First-principles data

According to hybrid DFT (HSE06), Ag3TeO4F (P-43m) has a formation energy of -0.62 eV/atom.
At the PBEsol+SOC level, CaZnVO4 (Imma) shows a calculated band gap of 0.00 eV.
At the HSE06+D3(BJ) level, NS2O (P-1) (under 4 GPa) shows a calculated smallest direct gap of 3.113 eV.
At the r²SCAN+rVV10 level, CaNi2B2 (C2/c) shows a density of states within about 0.2 eV of the Fermi level of 0.232 states/eV per atom.
According to DFT (r2SCAN), OsGa (Pm-3m) (in the FeGa lattice) (remark: without LO-TO splitting) has a highest zone-center phonon of 250 cm-1.
At the DFT (r2SCAN) level, NbRh (P2/m) shows a lowest optical phonon at the zone centre (negative if imaginary) of 72.22 cm⁻¹.
According to PET-OMat-S (machine-learned potential), TiNbCN (Pmma) (remark: without LO-TO splitting) has a highest zone-center phonon of 750 cm-1.
At the DFT (r2SCAN) level, manganese monogermanide (P213) (under 5 GPa) shows a magnetic moment of 1.15 μB/atom. As measured, MnGe (B20, P213) at ambient pressure has a saturation moment per atom of 0.95 μB (in a saturating field, 5 K, approximate; field-induced technical saturation above about 13 T, helimagnet, magnetization curves).
At the hybrid DFT (HSE06) level, BSi2As (I-42d) (+0.75% equibiaxial strain in (001)) shows a lattice constant a of 5.114 Å, a lattice constant c of 9.981 Å, a density of 3.611 g/cm³, a mean distance to the nearest neighbour of 2.120 Å, a shortest distance from As to its first shell of neighbours of 2.395 Å and a longest distance from As to its first shell of neighbours of 2.395 Å.
According to optB88-vdW, InGaAlBAs3N (P1) (remark: doubtful: it includes the strain energy of another functional's geometry) has an energy of mixing from InGaAlBAs4 and InGaAlBN4 in the I-4 structure of 109.7 meV/atom.
At the rVV10 level, ScVO2Cl2 (Pmm2) shows a magnetic moment of 0.33 μB/atom.
At the hybrid DFT (HSE06) level, Si5C2Ge2Sn (R3m) shows a volume of 17.5 Å³/atom.